First-principles data

| crystal | space group | case | theory | remark | ionization energy [eV] |
|---|---|---|---|---|---|
| rhombohedral Ba$_{2}$SbI | R$\bar{3}$m, no. 166 | (0001)-oriented surface | r2SCAN+rVV10 | - | 4.3 |
| triclinic Cs$_{3}$Fe$_{2}$AuAl$_{2}$H$_{12}$ | P$\bar{1}$, no. 2 | (130)-oriented surface, nonmagnetic calculation | r2SCAN+rVV10 | - | 4.1 |
| BOF | Pca21 | (010) surface | r²SCAN | - | 10.9 |
| ScIrS3 | Pnma | (111) surface | r²SCAN | - | 5.4 |
| NaSbP2S6 | P21 | (10-1) surface | r²SCAN | - | 6.4 |
| trigonal thorium aluminum carbide ThAl$_{4}$C$_{4}$ | P$\bar{3}$m1, no. 164 | (01$\bar{1}$1)-oriented surface | r²SCAN | - | 3.9 |
| rhombohedral Cu$_{3}$Mg$_{2}$SbO$_{6}$ | R$\bar{3}$c, no. 167 | (11$\bar{2}$0)-oriented surface | r²SCAN | - | 5.0 |
| SrAl2GeO6 | P21/c | (110) surface | r²SCAN | - | 7.1 |
| Cu2O(SO4) | C2/m | (10-1) surface | r²SCAN | - | 7.0 |
| monoclinic Ba$_{2}$Sr$_{2}$AsPH$_{2}$ | P2$_{1}$, no. 4 | (102)-oriented surface | r2SCAN+rVV10 | - | 3.0 |
| Zn$_4$KAs$_2$P | P4/mmm | (001) surface | r²SCAN | - | 2.0 |
| NaY2RuIrH12 | R3m | (11-20) surface | r²SCAN | - | 5.1 |
| tetragonal HfSnGeO$_{6}$ | P4$_{2}$nm, no. 102 | (110)-oriented surface | r²SCAN | - | 7.9 |
| orthorhombic Ge$_{3}$SiO$_{8}$ | Immm, no. 71 | (001)-oriented surface | r²SCAN | - | 8.2 |
| rhombohedral zinc manganese oxide ZnMnO$_{3}$ | R$\bar{3}$, no. 148 | (0001)-oriented surface | r2SCAN+U | - | 6.4 |
| TiSn2O4 | P42/mbc | (110) surface | r²SCAN | - | 5.0 |
| ZnGaSnAs3 | C2221 | (011) surface | r²SCAN | - | 5.1 |
| orthorhombic Cs$_{2}$Te$_{2}$S | Pnma, no. 62 | (201)-oriented surface | r2SCAN+rVV10 | - | 4.0 |
| MgAuSb | I-4c2 | (001) surface | r2SCAN+rVV10 | - | 4.4 |
| triclinic magnesium molybdenum sulfide MgMo$_{2}$S$_{4}$ | P$\bar{1}$, no. 2 | (101)-oriented surface | r²SCAN | - | 4.9 |
| monoclinic strontium metaniobate (SrNb$_{2}$O$_{6}$) | P2$_{1}$/c, no. 14 | (012)-oriented surface | r²SCAN | - | 6.1 |
| orthorhombic magnesium ditelluride (MgTe$_{2}$) | Pnnm, no. 58 | (101)-oriented surface | r2SCAN+rVV10 | - | 5.4 |
| orthorhombic W$_{2}$Si$_{3}$O$_{12}$ | Cccm, no. 66 | (110)-oriented surface | PBEsol | - | 6.9 |
| 4H-indium nitride | - | (11$\bar{2}$0)-oriented surface | r²SCAN | - | 5.4 |
| Ag3NSeO3 | R3c | (11-20) surface | r²SCAN | - | 5.4 |
| rhombohedral barium tin tungsten oxide Ba$_{2}$SnWO$_{6}$ | R$\bar{3}$, no. 148 | (11$\bar{2}$0)-oriented surface | r²SCAN | - | 5.4 |
| orthorhombic barium gallate (BaGa$_{2}$O$_{4}$) | Pna2$_{1}$, no. 33 | (110)-oriented surface | r²SCAN | - | 5.1 |
| orthorhombic indium aluminum bismuth antimonide InAl$_{2}$BiSb$_{2}$ | Imm2, no. 44 | (100)-oriented surface | r2SCAN+rVV10 | - | 4.7 |
| Tb4Ti3O12 | P-1 | (010) surface | r²SCAN | 4f levels left out | 5.8 |
| monoclinic zinc gallium nitride Zn$_{3}$Ga$_{3}$N$_{5}$ | P2/m, no. 10 | (001)-oriented surface | r²SCAN | - | 3.0 |
| Cs2Bi2V2WO12 | C2/c | (010) surface | PBEsol | - | 5.8 |
| Cs2CdGeSe4 | C2/c | (001) surface | r2SCAN+rVV10 | - | 4.4 |